{"formula": "SiGe", "sg": "Cm", "xc": "TPSS", "calculated Eg [eV]": 0.54, "experimental value": "Si0.5Ge0.5 (alloy, amorphous): optical gap 1.43 eV (film, hydrogenated a-Si,Ge:H, about 50 at.% Ge, magnetron sputtered, Tauc plot)"}
{"formula": "MnPd", "sg": "Pm3̄m, No. 221", "xc": "PET-OMat-S (machine-learned potential)", "remark": "not the ground state", "stiffness matrix element C11 [GPa]": 116.6, "stiffness matrix element C12 [GPa]": 122.0, "stiffness matrix element C44 [GPa]": 76.09}
{"formula": "Bi₂IO₄Pr", "sg": "P4/mmm, No. 123", "case": "at 12 GPa", "xc": "HSE", "highest spin moment of any atom [μB]": 1.905}
{"formula": "NZr", "sg": "P6₃/mmc, No. 194", "case": "-3% biaxial strain in the (0001) plane", "xc": "GGA-PBE", "electronic density of states near the Fermi level (within about 0.2 eV) [states/eV per atom]": 0.305, "ΔE vs. the undeformed cell [meV atom⁻¹]": 40.02, "mean in-plane normal stress in the tension-positive convention [GPa]": -17.92}
{"formula": "CdN₂Sn", "sg": "P3m1, No. 156", "xc": "SevenNet-l3i5 (machine-learned potential)", "ΔHf [eV/atom]": 0.34}
{"formula": "Ga₂O₄Pb", "sg": "Cc, No. 9", "case": "-0.75% biaxial strain in the (001) plane", "xc": "GGA-PBEsol", "calculated Eg (direct) [eV]": 3.480}
{"formula": "AlAsIn₂Sb₂", "sg": "Imm2, No. 44", "case": "at 4.5 GPa", "xc": "PET-OMAD-S (machine-learned potential)", "volume per atom [A^3/atom]": 28.0}
{"formula": "ordered Sn₀.₃₇₅Ge₀.₆₂₅S₀.₅Se₀.₅", "case": "freestanding sheet, +3% biaxial strain in its plane", "xc": "GGA-PBEsol", "hole effective mass mh* harmonically averaged over directions [mₑ]": 0.327, "ΔE vs. the undeformed cell [meV atom⁻¹]": 11.67, "average in-plane stress σ2D (+ tensile, − compressive) [N/m]": 2.893}
{"formula": "MoN₂Ta", "sg": "P6̄m2, No. 187", "xc": "PET-OMat-S (machine-learned potential)", "remark": "without LO-TO splitting", "highest optical phonon frequency at Γ [cm-1]": 598}
{"formula": "BaMoS₄", "sg": "I4₁/a, No. 88", "xc": "r²SCAN", "volume per atom [A^3/atom]": 28.6}
{"formula": "Ga4O", "sg": "P-43m", "xc": "r2SCAN+rVV10", "electronic density of states near the Fermi level (within about 0.2 eV) [states/eV per atom]": 0.552}
{"formula": "ZrCl4", "sg": "P2/c", "xc": "PBE+D3(BJ)", "remark": "doubtful", "hole effective mass mh* harmonically averaged over directions [mₑ]": 1.853}